Calculated properties

With HISS + one-dimensional multiphonon theory with HSE06 coupling, we obtain for substitutional Fe on the Ti site in anatase TiO2 (total spin moment of 4 μB in the +2 charge state and 3 μB in the +1 charge state) (remark: the same atoms are lower as another defect; the spin is unsure; a lower electronic state was found; the host also self-traps holes; such values missed their lab check badly, and real capture can be far faster) a hole trapping cross-section at room temperature, direct multiphonon mechanism, trap charge +1 before capture of 3.9e-15 cm².
With DD-r2SCAN + one-dimensional multiphonon theory with HSE06 coupling, we obtain for substitutional Li on the Ga site adjacent to F in an interstitial position in α-GaN (total spin moment of 1 μB in the -2 charge state and 0 μB in the -3 charge state) (remark: the pair isn't bound at some charges; such values missed their lab check badly, and real capture can be far faster) a direct non-radiative multiphonon capture cross-section for electrons at room temperature, defect initially in charge state -2 of 1.5e-18 cm².
Calculations on substitutional Se on the O site in beta-Ga2O3 (O site with Ga coordination number 4 and average bond distance 2.01 Å, supercell moment 0 μB for charge +6, 1 μB for charge +5) with r2SCAN + one-dimensional multiphonon theory with HSE06 coupling (remark: it has rearranged away from the named sites; one charge is never the lowest (negative U); an unsure charge correction; from an extrapolated curve; other routes probably dominate; such values missed their lab check badly, and real capture can be far faster) yield a direct non-radiative multiphonon capture cross-section for electrons at room temperature, defect initially in charge state +6 of 8.2e-16 cm².
Calculations on substitutional N on the O site adjacent to substitutional Sn on the In site in Ga1 In1 O4 Zn1 (space group No. 10) (ordered cations, In site: 6 O, ⟨d⟩ = 2.19 Å, O site: 1 Ga + 3 In, ⟨d⟩ = 2.15 Å, M = 1 μB (q = +3) and 2 μB (q = +2), metastable state for q = +2) with DD-r2SCAN + one-dimensional multiphonon theory with HSE06 coupling (remark: it has rearranged away from the named sites; one charge is never the lowest (negative U); the pair isn't bound at some charges; one vibration describes it poorly; from an extrapolated curve; near or past the s-wave limit, so it only shows fast capture; such values missed their lab check badly, and real capture can be far faster) yield a direct non-radiative multiphonon capture cross-section for electrons at room temperature, defect initially in charge state +3 of 3e-12 cm².
Calculations on interstitial Al in alpha-Al2O3 (space group R-3c) (net spin 1 μB at charge +2 and 0 μB at charge +1) with r2SCAN + one-dimensional multiphonon theory with HSE06 coupling (remark: one charge is never the lowest (negative U); near or past the s-wave limit, so it only shows fast capture; such values missed their lab check badly, and real capture can be far faster) yield a direct non-radiative multiphonon capture cross-section for electrons at room temperature, defect initially in charge state +2 of 3.5e-12 cm².
With HISS + one-dimensional multiphonon theory with HSE06 coupling, we obtain for C on Si's site next to Cl on C's site in 4H-SiC (space group P63mc) (on the hexagonal site of C and the quasi-cubic site of Si, net spin 0 μB at charge +3 and 1 μB at charge +2, in a metastable form at charge +2) (remark: the repulsion is overstated; such values missed their lab check badly, and real capture can be far faster) a hole trapping cross-section at room temperature, direct multiphonon mechanism, trap charge +2 before capture of 1.5e-22 cm².
With DD-r2SCAN + one-dimensional multiphonon theory with HSE06 coupling, we obtain for C on O's site in HfZrO4 (space group Pc) (on the O site with 2 Hf + 2 Zr neighbours at a mean 2.19 Å, and after taking an electron on the O site with 2 Hf + 2 Zr neighbours at a mean 2.19 Å, net spin 0 μB at charge +4 and 1 μB at charge +3, in a metastable form at charge +3) (remark: it has rearranged away from the named sites; from an extrapolated curve; near or past the s-wave limit, so it only shows fast capture; such values missed their lab check badly, and real capture can be far faster) a direct non-radiative multiphonon capture cross-section for electrons at room temperature, defect initially in charge state +4 of 3.5e-13 cm².
Calculations on substitutional Co on the Hf site in zircon-type HfSiO4 (total spin moment of 4 μB in the -1 charge state and 3 μB in the -2 charge state) with r2SCAN + one-dimensional multiphonon theory with HSE06 coupling (remark: a real capture probably passes through an excited state; from an extrapolated curve; other routes probably dominate; depends on where the coupling is taken; such values missed their lab check badly, and real capture can be far faster) yield a hole trapping cross-section at room temperature, direct multiphonon mechanism, trap charge -2 before capture of 3.7e-18 cm².
Calculations on substitutional Ca on the La site in rhombohedral LaAlO3 (space group No. 167) (total spin moment of 1 μB in the 0 charge state and 0 μB in the -1 charge state) with DD-r2SCAN + one-dimensional multiphonon theory with HSE06 coupling (remark: from an extrapolated curve; near or past the s-wave limit, so it only shows fast capture; such values missed their lab check badly, and real capture can be far faster) yield a hole trapping cross-section at room temperature, direct multiphonon mechanism, trap charge -1 before capture of 7.3e-14 cm².
Calculations on Ga on Si's site next to In on Si's site in diamond cubic Si (space group Fd-3m) (net spin 0 μB at charge 0 and 1 μB at charge -1) with r2SCAN + one-dimensional multiphonon theory with HSE06 coupling (remark: from an extrapolated curve; such values missed their lab check badly, and real capture can be far faster) yield a direct non-radiative multiphonon capture cross-section for electrons at room temperature, defect initially in charge state 0 of 1.3e-16 cm².
With HISS + one-dimensional multiphonon theory with HSE06 coupling, we obtain for substitutional Os on the Cd site in zinc-blende CdTe (total spin moment of 2 μB in the 0 charge state and 3 μB in the -1 charge state) (remark: the spin is unsure; a lower electronic state was found; such values missed their lab check badly, and real capture can be far faster) a direct non-radiative multiphonon capture cross-section for electrons at room temperature, defect initially in charge state 0 of 2.8e-16 cm².
Calculations on substitutional B on the Si site adjacent to substitutional O on the N site in β-Si3N4 (3-fold Si-coordinated N site, mean distance 1.74 Å, total magnetic moment 1 μB for q = -1 and 0 μB for q = -2, metastable configuration for q = -1) with r2SCAN + one-dimensional multiphonon theory with HSE06 coupling (remark: one charge is never the lowest (negative U); the pair isn't bound at some charges; from an extrapolated curve; other routes probably dominate; such values missed their lab check badly, and real capture can be far faster) yield a hole trapping cross-section at room temperature, direct multiphonon mechanism, trap charge -2 before capture of 5.4e-18 cm².
With DD-r2SCAN + one-dimensional multiphonon theory with HSE06 coupling, we obtain for substitutional Pb on the Zn site in wurtzite ZnO (space group No. 186) (total spin moment of 1 μB in the +1 charge state and 0 μB in the 0 charge state) (remark: other routes probably dominate; depends on where the coupling is taken; such values missed their lab check badly, and real capture can be far faster) a hole trapping cross-section at room temperature, direct multiphonon mechanism, trap charge 0 before capture of 1.9e-21 cm².
Calculations on N on O's site in HfO2 (space group Pca21) (on the O site with 3 Hf neighbours at a mean 2.10 Å, net spin 0 μB at charge +3 and 1 μB at charge +2) with r2SCAN + one-dimensional multiphonon theory with HSE06 coupling (remark: it has rearranged away from the named sites; the carrier changes its orbital on the way; one vibration describes it poorly; from an extrapolated curve; near or past the s-wave limit, so it only shows fast capture; such values missed their lab check badly, and real capture can be far faster) yield a direct non-radiative multiphonon capture cross-section for electrons at room temperature, defect initially in charge state +3 of 5.2e-13 cm².
Calculations on Pd on Ga's site in zinc-blende GaP (space group F-43m) (net spin 2 μB at charge +1 and 3 μB at charge 0) with DD-r2SCAN + one-dimensional multiphonon theory with HSE06 coupling (remark: the spin is unsure; from an extrapolated curve; such values missed their lab check badly, and real capture can be far faster) yield a hole trapping cross-section at room temperature, direct multiphonon mechanism, trap charge 0 before capture of 1.4e-14 cm².
Calculations on substitutional Re on the Al site in 2H-AlN (M_tot = 1 μ_B at q = -1, M_tot = 0 μ_B at q = -2, metastable state at q = -1) with r2SCAN + one-dimensional multiphonon theory with HSE06 coupling (remark: a lower electronic state was found; such values missed their lab check badly, and real capture can be far faster) yield a direct non-radiative multiphonon capture cross-section for electrons at room temperature, defect initially in charge state -1 of 1.4e-16 cm².
With HISS + one-dimensional multiphonon theory with HSE06 coupling, we obtain for substitutional Ca on the Y site in cubic Y2O3 (space group No. 206) (Y site with O coordination number 6 and average bond distance 2.28 Å, supercell moment 1 μB for charge 0, 0 μB for charge -1) (remark: the same atoms are lower as another defect; the host also self-traps holes; from an extrapolated curve; near or past the s-wave limit, so it only shows fast capture; such values missed their lab check badly, and real capture can be far faster) a hole trapping cross-section at room temperature, direct multiphonon mechanism, trap charge -1 before capture of 2e-13 cm².
Calculations on substitutional Ga on the In site adjacent to an In-site vacancy in cubic In2O3 (6-fold O-coordinated In site (mean distance 2.19 Å) and 6-fold O-coordinated In site (mean distance 2.19 Å), total magnetic moment 3 μB for q = +2 and 2 μB for q = +1) with HISS + one-dimensional multiphonon theory with HSE06 coupling (remark: the same atoms are lower as another defect; from an extrapolated curve; other routes probably dominate; such values missed their lab check badly, and real capture can be far faster) yield a direct non-radiative multiphonon capture cross-section for electrons at room temperature, defect initially in charge state +2 of 7.4e-18 cm².
Calculations on substitutional Ga on the Si site adjacent to a Ge-site vacancy in zinc-blende SiGe (atomically ordered alloy, net magnetization 1 μB/cell (q = 0), 2 μB/cell (q = -1)) with r2SCAN + one-dimensional multiphonon theory with HSE06 coupling (remark: the same atoms are lower as another defect; the spin is unsure; from an extrapolated curve; other routes probably dominate; such values missed their lab check badly, and real capture can be far faster) yield a direct non-radiative multiphonon capture cross-section for electrons at room temperature, defect initially in charge state 0 of 1.5e-19 cm².
Calculations on substitutional S on the O site in rutile SnO2 (total spin moment of 1 μB in the +1 charge state and 0 μB in the 0 charge state) with r2SCAN + one-dimensional multiphonon theory with HSE06 coupling (remark: one charge is never the lowest (negative U); from an extrapolated curve; such values missed their lab check badly, and real capture can be far faster) yield a hole trapping cross-section at room temperature, direct multiphonon mechanism, trap charge 0 before capture of 6.3e-15 cm².
With HISS + one-dimensional multiphonon theory with HSE06 coupling, we obtain for substitutional F on the O site adjacent to substitutional S on the O site in α-quartz SiO2 (space group No. 154) (M_tot = 1 μ_B at q = 0, M_tot = 0 μ_B at q = -1, metastable state at q = 0) (remark: it has rearranged away from the named sites; one charge is never the lowest (negative U); one vibration describes it poorly; such values missed their lab check badly, and real capture can be far faster) a direct non-radiative multiphonon capture cross-section for electrons at room temperature, defect initially in charge state 0 of 2.1e-14 cm².
With DD-r2SCAN + one-dimensional multiphonon theory with HSE06 coupling, we obtain for substitutional Ni on the Zr site in monoclinic ZrO2 (total spin moment of 1 μB in the -1 charge state and 2 μB in the -2 charge state) (remark: the host also self-traps holes; from an extrapolated curve; near or past the s-wave limit, so it only shows fast capture; depends on where the coupling is taken; such values missed their lab check badly, and real capture can be far faster) a hole trapping cross-section at room temperature, direct multiphonon mechanism, trap charge -2 before capture of 6.3e-15 cm².